Calculated properties

NaLiPb$_{2}$S$_{3}$ (No. 8) | HSE06 hybrid DFT (remark: doubtful: the cell and its end members may not have kept one structure) | energy relative to the composition-weighted average of Na$_{2}$Pb$_{2}$S$_{3}$ and Li$_{2}$Pb$_{2}$S$_{3}$ in their C2/m forms 17.54 meV atom⁻¹